{"formula": "TiHoGe", "sg": "P4/nmm", "xc": "DFT-r2SCAN", "remark": "4f moments left out", "net magnetic moment μ [μ_B/atom]": 0.2}
{"formula": "TaTi₅N₆", "sg": "C2/m", "xc": "the RPA on the volume (on r2SCAN's orbitals)", "V_RPA [Å3/atom]": 9.72}